According to LAK on r2SCAN geometries, an In atom (bonded to 5 O; 2.72 Å from the defect) at an O vacancy holding one H (charge +1; as H on metal; the missing O was bonded to 2 In and 1 Ga; nearest metals Ga at 1.9 Å, In at 2.1 Å, In at 2.7 Å, In at 3.5 Å and In at 3.6 Å) in InGaZnO₄ (amorphous) (remark: such values missed their lab check, which had only other elements; a learned potential made the glass) has a quadrupole coupling C_Q of ¹¹⁵In of -274 MHz.